Computed values

Crystal & Space group & Case & Functional & Remark & Result & measured \\
\hline
BaPd$_2$Ga & R$\bar{3}$m & - & SevenNet-0 (machine-learned potential) & - & c$_{44}$ 15.47 GPa; polycrystalline Poisson's ratio ν (Hill average) 0.348; longitudinal acoustic velocity (polycrystalline average) 3.398 km/s; polycrystalline shear wave velocity 1.640 km/s; elastic Debye temperature θ$_D$ 189.7 K & - \\
Fe12GaSn & P2/m & - & PET-OMat-S (machine-learned potential) & - & heat of formation -0.01 eV per atom & - \\
indium gallium aluminum nitride InGaAl3N5 & Cm, #8 & Zn substituting for Al (Zn(Al)) (site 2 of 3), 1/9 substitution & r2SCAN+rVV10 & - & energy of substitution 4.50 eV & - \\
PtSi & I4/mcm & (101)-oriented surface, 8.0 Å thin film & GGA-PBEsol & - & density of electronic states g(E) within roughly 0.2 eV on either side of the Fermi level 0.482 states/eV per atom & - \\
post-perovskite MgGeO3 & Cmcm & (110) surface, 10.8 Å film & LDA & doubtful: it includes the strain energy of another functional's geometry & E$_{surf}$ 1.88 J/m2 & - \\
Ca5Pd2 & C2/c & (001) surface, 3.8 Å film & r²SCAN & - & mean NN distance 2.840 angstrom; film thickness measured between the outermost atomic centers 3.499 angstrom; closest atom–atom distance 2.795 angstrom & - \\
Ti3PN & Cmcm & (110) surface, 6.0 Å film & r²SCAN & - & vacuum work function 3.55 eV & - \\
SnPS$_3$ & P2$_1$/c & Te$_{\mathrm{P}}$ defect, 1-in-8 replacement & r²SCAN & - & total spin magnetic moment of the cell 1 μB; maximum site-projected spin moment 0.331 μB & - \\
CaLa$_2$Cu$_3$ & P4/mmm & - & PET-OMat-S (machine-learned potential) & - & heat of formation -0.11 eV per atom & - \\
Hf3FeRh2 & P4/mmm & - & HSE06 & - & density of electronic states g(E) within roughly 0.2 eV on either side of the Fermi level 0.448 states/eV per atom; spin polarization ratio near the Fermi energy 33.86 %; maximum site-projected spin moment 1.992 μB & - \\
Ti$_3$TaGa$_2$C$_2$ & P3m1 & - & PET-OMat-S (machine-learned potential) & - & heat of formation -0.75 eV per atom & - \\
In$_2$B$_{25}$P$_{27}$ & R3m & large pair separation & GFN1-xTB (tight binding) & - & E(pair) − E(isolated defects) -1.071 eV & - \\
Hf$_3$ZrC$_4$ & P4/mmm & (110)-oriented surface, 4.6 Å thin film & r²SCAN & - & mean NN distance 2.202 angstrom; film thickness measured between the outermost atomic centers 2.242 angstrom; closest atom–atom distance 2.188 angstrom & - \\
MnCu3Al6 & P3m1 & (11-20) surface, 4.1 Å film & PBEsol+DMFT & - & max. long-lived d moment (PM state) 3.525 μB; largest instantaneous d-electron local moment 3.649 μB & - \\
MgAg$_2$GeTe$_4$ & I$\bar{4}$2m & (100)-oriented surface, 15.8 Å thin film & WC & - & EA 5.12 eV & - \\
InGaAs2 & Pmm2 & Al substituting for In (site 1 of 2), 1 in 6 & r²SCAN & - & calculated max. energy gap near E$_F$ 0.506 eV; calculated gap between the highest occupied and lowest unoccupied levels 0.506 eV & undoped Ga0.5In0.5As (alloy, F-43m): band gap 0.75 eV \\